YScAlN3 in Imm2 by HSE → calculated band gap 1.60 eV
K3NaTe2O6 in P-3, (0001) in-plane biaxial strain of -1.2% by HSE → calculated band gap 4.78 eV
CsCl-type cesium iodide in Pm-3m by GW (G0W0 from PBE) → calculated band gap 5.71 eV [experiment: band gap = 6.4 eV (B2 (CsCl type), at zero pressure)]
TiSnO4 in Pnc2 by r2SCAN0 → calculated band gap 5.50 eV
In3GaTe2Se2 in P3m1 by HSE → calculated band gap 0.88 eV
GeSi2N4 in Pm by GLLB-SC → calculated band gap 5.44 eV
silver tetrafluoroaurate in I4/mcm, +2% biaxial strain in (001), no Poisson relaxation by GGA-PBEsol → calculated band gap 0.77 eV
GeSi3 in R3m, -1% biaxial strain in the (0001) plane by GW (G0W0 from PBE) → calculated band gap 0.98 eV
Zn2AsI in R3m by GW (G0W0 from PBEsol) → calculated band gap 1.04 eV
ZnSn3O4 in P4mm, pressure: 0.5 GPa by HSE06@PBE → calculated band gap 1.57 eV
Pb4Sb2S5Te2 in R-3m, -2.4% [1-100] uniaxial strain, lateral dimensions fixed by r2SCAN+rVV10 → calculated band gap 0.37 eV
Al3InAs4 in P-43m by GW (G0W0 from PBE) → calculated band gap 1.98 eV
alpha-molybdenum diboride in P6/mmm, +0.75% shear deformation between [0001] and [11-20] by GGA-PBEsol → calculated band gap 0.00 eV [experiment: unstrained MoB2 (hexagonal, P6/mmm): band gap = 0 eV (metallic, no gap)]
D023 hafnium trialuminide, (100) in-plane biaxial strain of +2.25% by r²SCAN → calculated band gap 0.00 eV [experiment: unstrained HfAl3 (I4/mmm): band gap = 0 eV (metallic, no gap)]
MgSnO3 in P4mm by GW (G0W0 from PBE) → calculated band gap 2.47 eV [experiment: MgSnO3 (phase not stated): optical gap = 3.38 eV (film, direct allowed, spray-deposited from 1:1 Mg:Sn solution, annealed at 500 C, Tauc plot)]
ordered Ta1.5Nb0.5O5 in Pm, uniaxial strain ∥ [001]: +0.5% by HSE06@PBE → calculated band gap 3.73 eV